{"compound": "Ba2CuLiO4", "space_group": "P4/mmm", "method": "r2SCAN meta-GGA", "highest Γ-point phonon frequency of the simulation cell [cm⁻¹]": 546.1}
{"compound": "Ge3Si5", "space_group": "P-4m2", "system": "+2.4% biaxial strain in the (110) plane", "method": "GGA-PBEsol", "strain along the (110) plane normal [%]": -1.864}
{"compound": "Ga2GeRb2Si", "space_group": "P-6m2", "system": "+3% biaxial strain in the (0001) plane", "method": "HSE06 hybrid DFT", "length of lattice vector a [Å]": 4.348, "cell length c [Å]": 11.57, "D_calc [g/cm3]": 3.604, "mean nearest-neighbour distance [Å]": 2.948, "minimum distance from Ge to its nearest neighbors [Å]": 2.511, "d_max from Ge to its first coordination shell [Å]": 2.511}
{"compound": "CuRuZr4", "space_group": "Cmmm", "system": "+1% biaxial strain in the (100) plane, other dimensions held", "method": "GGA-PBEsol", "lowest zone-center optical phonon frequency (negative if imaginary) [cm⁻¹]": 89.46}